Calculated properties

thermal (non-plasma) ALD of Ni onto Ni(111) with sequential Ni(tmeda)Cl₂ and SiH₄ exposures, Ni(tmeda)Cl₂ first (doses: 10 Pa for 2 s then 100 Pa for 10 s, with 5 s purges, tmeda: tetramethylethylenediamine) was studied in a mean-field microkinetic model on RPBE//rev-vdW-DF2 (worse than guessing on published processes) (remark: this model missed its lab check; the model has no sink for the precursor's carbon, so any that stays limits growth; some by-products' volatility is assumed; the precursor may be bound too weakly, as this method favours another spin; self-limited growth, with solid SiC favoured), where its net Ni growth per cycle (300 °C) equals 0.66 atoms/nm².